DFT results

| formula | system | method | remark | result |
|---|---|---|---|---|
| low-density non-crystalline InGaZnO4 (mass density 5.53 g/cm³) | Ga atom (neighbours O at 1.80, 1.82 and 1.84 Å; H at 1.63 Å; nearest metal Zn at 2.93 Å; 1.58 Å from the defect) at an O vacancy holding one H (charge -1; as H on metal; the missing O was bonded to 1 In and 2 Ga; nearest metals Ga at 1.6 Å, In at 2.1 Å, Ga at 2.5 Å, Zn at 3.4 Å and In at 3.5 Å) | r2SCAN meta-GGA | not checked against measurements; a learned potential made the glass; metals trap two of the electrons, and in HSE06 such forms are almost never as stable as charge +1; includes a lasting rearrangement of the glass; without the cell's charged background, about 0.2 eV higher per unit of positive charge; with the core hole its sign may differ | initial-state Ga 1s binding-energy shift (relative to its element's mean in the defect-free film) -0.17 eV; initial-state Ga 1s binding-energy shift (relative to the same atom without the defect) -0.27 eV |
| a 5-atom Co cluster on monolayer h-BN | lowest form found, unreacted with the surface | rev-vdW-DF2 | the same calculation in r2SCAN+rVV10 missed its lab check; a cluster changed between flat and heaped in this method; the flat form may be barely stable, or a saddle; the flat form isn't level | binding energy per atom against isolated adatoms (positive if bound) 2.12 eV; energy to detach one atom as an isolated adatom 2.91 eV; energy per atom relative to the bulk metal 2.48 eV; binding energy per atom against free atoms (positive if bound) 2.69 eV; energy to split into adsorbed clusters of 3 and 2 atoms 3.41 eV |
| amorphous Si3N4 with areal densities of 4.3 × 10¹⁴ NH2/cm² and 4.3 × 10¹⁴ NH/cm² | Al atom (bonded to 3 C, and to N of the surface) of intact adsorbed AlMe3, surface coverage 0.86 nm⁻² | PBEsol ΔSCF on r2SCAN+rVV10 geometries | not checked against measurements; one small patch, and a learned potential made the glass; the surface is metastable, as it has a lower form | core-level Al 2p3/2 binding-energy shift (relative to Al bonded to 3 C in gaseous AlMe3) -3.12 eV |
| gadolinium-doped ZrO2 in the polar Pca2_1 phase, Gd on 12.5% of cation sites with compensating V_O on 3.12% of O sites | zero pressure, one Zr28Gd4O62 SQS | GGA-PBEsol | not checked against measurements; a more distorted form of the stress-free polar phase is lower | lattice constant a 5.279 Å; lattice constant b 5.099 Å; lattice constant c 5.152 Å |